## gaseous InF(NH2)2, name: diamidofluoroindium
binary-encounter-Bethe (BEB) theory on Hartree-Fock orbitals with an ωB97M-V threshold results
remark: not checked against measurements
peak total electron-impact ionization cross section: 9.54 Å²
electron energy at the peak of the ionization cross section: 92 eV

## gaseous Ti(NH2)(NMe2), name: amido(dimethylamido)titanium
binary-encounter-Bethe (BEB) theory on Hartree-Fock orbitals with an ωB97M-V threshold results
remark: not checked against measurements; Hartree-Fock's electronic state may differ from DFT's; a structure keeps a stray imaginary mode
peak total electron-impact ionization cross section: 14.6 Å²
electron energy at the peak of the ionization cross section: 74 eV

## gaseous WCl4(NH2), name: amidotetrachlorotungsten
binary-encounter-Bethe (BEB) theory on Hartree-Fock orbitals with an ωB97M-V threshold results
remark: not checked against measurements; Hartree-Fock's electronic state may differ from DFT's
peak total electron-impact ionization cross section: 18.3 Å²
electron energy at the peak of the ionization cross section: 74 eV

## gaseous Ni(OMe)2, name: dimethoxonickel
binary-encounter-Bethe (BEB) theory on Hartree-Fock orbitals with an ωB97M-V threshold results
remark: not checked against measurements; its ionization threshold is unsure; Hartree-Fock's electronic state may differ from DFT's
peak total electron-impact ionization cross section: 11.3 Å²
electron energy at the peak of the ionization cross section: 92 eV

## gaseous CoCl2(tmeda), name: dichloro(tetramethylethylenediamine)cobalt
binary-encounter-Bethe (BEB) theory on Hartree-Fock orbitals with an ωB97M-V threshold results
remark: not checked against measurements; Hartree-Fock's electronic state may differ from DFT's
peak total electron-impact ionization cross section: 27.8 Å²
electron energy at the peak of the ionization cross section: 80 eV

## gaseous AlCl2(NH3), name: amminedichloroaluminium
binary-encounter-Bethe (BEB) theory on Hartree-Fock orbitals with an ωB97M-V threshold results
remark: not checked against measurements
peak total electron-impact ionization cross section: 12.5 Å²
electron energy at the peak of the ionization cross section: 66 eV

## gaseous CaO, name: calcium monoxide
binary-encounter-Bethe (BEB) theory on Hartree-Fock orbitals with an ωB97M-V threshold results
remark: not checked against measurements
peak total electron-impact ionization cross section: 8.30 Å²
electron energy at the peak of the ionization cross section: 54 eV

## gaseous HfF2(OH), name: difluoro(hydroxo)hafnium
binary-encounter-Bethe (BEB) theory on Hartree-Fock orbitals with an ωB97M-V threshold results
remark: not checked against measurements; Hartree-Fock's electronic state may differ from DFT's
peak total electron-impact ionization cross section: 7.40 Å²
electron energy at the peak of the ionization cross section: 99 eV

## gaseous W(CO)4(NCMe), name: (acetonitrile)tetracarbonyltungsten
binary-encounter-Bethe (BEB) theory on Hartree-Fock orbitals with an ωB97M-V threshold results
remark: not checked against measurements; its ionization threshold is unsure; Hartree-Fock's electronic state may differ from DFT's
peak total electron-impact ionization cross section: 22.9 Å²
electron energy at the peak of the ionization cross section: 82 eV

## gaseous SnH3(vinyl), name: trihydrido(vinyl)tin
binary-encounter-Bethe (BEB) theory on Hartree-Fock orbitals with an ωB97M-V threshold results
remark: not checked against measurements
peak total electron-impact ionization cross section: 9.86 Å²
electron energy at the peak of the ionization cross section: 64 eV

## gaseous BClI2, name: chlorodiiodoborane
binary-encounter-Bethe (BEB) theory on Hartree-Fock orbitals with an ωB97M-V threshold results
remark: not checked against measurements
peak total electron-impact ionization cross section: 14.6 Å²
electron energy at the peak of the ionization cross section: 59 eV

## gaseous ZnHEt, name: ethylhydridozinc
binary-encounter-Bethe (BEB) theory on Hartree-Fock orbitals with an ωB97M-V threshold results
remark: not checked against measurements
peak total electron-impact ionization cross section: 9.00 Å²
electron energy at the peak of the ionization cross section: 75 eV

## gaseous Ga(NH2)3, name: triamidogallium
binary-encounter-Bethe (BEB) theory on Hartree-Fock orbitals with an ωB97M-V threshold results
remark: not checked against measurements
peak total electron-impact ionization cross section: 10.4 Å²
electron energy at the peak of the ionization cross section: 81 eV

## gaseous Rh(SiH3)(CO)2, name: dicarbonyl(silyl)rhodium
binary-encounter-Bethe (BEB) theory on Hartree-Fock orbitals with an ωB97M-V threshold results
remark: not checked against measurements; Hartree-Fock's electronic state may differ from DFT's
peak total electron-impact ionization cross section: 14.9 Å²
electron energy at the peak of the ionization cross section: 80 eV

## gaseous AuMe3, name: trimethylgold
binary-encounter-Bethe (BEB) theory on Hartree-Fock orbitals with an ωB97M-V threshold results
remark: not checked against measurements; Hartree-Fock's electronic state may differ from DFT's
peak total electron-impact ionization cross section: 14.7 Å²
electron energy at the peak of the ionization cross section: 76 eV

## gaseous GeCl2(NEt2), name: dichloro(diethylamido)germanium
binary-encounter-Bethe (BEB) theory on Hartree-Fock orbitals with an ωB97M-V threshold results
remark: not checked against measurements; its ionization threshold is unsure
peak total electron-impact ionization cross section: 21.4 Å²
electron energy at the peak of the ionization cross section: 73 eV

## gaseous Co(SiCl3)(CO)3, name: tricarbonyl(trichlorosilyl)cobalt
binary-encounter-Bethe (BEB) theory on Hartree-Fock orbitals with an ωB97M-V threshold results
remark: not checked against measurements; its ionization threshold is unsure; Hartree-Fock's electronic state may differ from DFT's
peak total electron-impact ionization cross section: 20.8 Å²
electron energy at the peak of the ionization cross section: 89 eV

## gaseous TiF2Cl2, name: dichlorodifluorotitanium
binary-encounter-Bethe (BEB) theory on Hartree-Fock orbitals with an ωB97M-V threshold results
remark: not checked against measurements; Hartree-Fock's electronic state may differ from DFT's
peak total electron-impact ionization cross section: 10.0 Å²
electron energy at the peak of the ionization cross section: 88 eV

## gaseous HfCp(NH2), name: amido(cyclopentadienyl)hafnium
binary-encounter-Bethe (BEB) theory on Hartree-Fock orbitals with an ωB97M-V threshold results
remark: not checked against measurements; Hartree-Fock's electronic state may differ from DFT's; spin-contaminated
peak total electron-impact ionization cross section: 19.2 Å²
electron energy at the peak of the ionization cross section: 67 eV

## gaseous In(NH2), name: amidoindium
binary-encounter-Bethe (BEB) theory on Hartree-Fock orbitals with an ωB97M-V threshold results
remark: not checked against measurements
peak total electron-impact ionization cross section: 7.11 Å²
electron energy at the peak of the ionization cross section: 72 eV

## gaseous WF5(OSiMe3), name: pentafluoro(trimethylsiloxo)tungsten
binary-encounter-Bethe (BEB) theory on Hartree-Fock orbitals with an ωB97M-V threshold results
remark: not checked against measurements; Hartree-Fock's electronic state may differ from DFT's
peak total electron-impact ionization cross section: 19.3 Å²
electron energy at the peak of the ionization cross section: 96 eV

## gaseous Mg(EtCp), name: (ethylcyclopentadienyl)magnesium
binary-encounter-Bethe (BEB) theory on Hartree-Fock orbitals with an ωB97M-V threshold results
remark: not checked against measurements
peak total electron-impact ionization cross section: 19.3 Å²
electron energy at the peak of the ionization cross section: 66 eV

## gaseous Sn(SH)2, name: bis(sulfanyl)tin
binary-encounter-Bethe (BEB) theory on Hartree-Fock orbitals with an ωB97M-V threshold results
remark: not checked against measurements
peak total electron-impact ionization cross section: 12.4 Å²
electron energy at the peak of the ionization cross section: 56 eV

## gaseous BMe(OMe), name: methoxo(methyl)boron
binary-encounter-Bethe (BEB) theory on Hartree-Fock orbitals with an ωB97M-V threshold results
remark: not checked against measurements
peak total electron-impact ionization cross section: 9.08 Å²
electron energy at the peak of the ionization cross section: 78 eV